DFT results

When I$_\text{S}$ in a sheet of InS (1 out of 18) is calculated with PBE+D3(BJ) (remark: doubtful: it includes the strain energy of another functional's geometry), the ΔE$_{sub}$ is 1.2 eV.
When B$_\text{Si}$ in tetragonal Cu$_{2}$HgSiSe$_{4}$ [I$\bar{4}$, no. 82] (1 out of 4) is calculated with LDA (remark: doubtful: it includes the strain energy of another functional's geometry), the ΔE$_{sub}$ is 1.2 eV.
We ran PBEsol on Zn$_\text{Sn}$ in cubic SnP (1 out of 16) and found that its ΔE$_{sub}$ is 0.3 eV.
We ran PBE on Ge$_\text{Al}$ (site 1 of 3) in monoclinic In$_{2}$GaAl$_{3}$N$_{6}$ [Cm, no. 8] (1 out of 9) and found that its ΔE$_{sub}$ is 3.5 eV.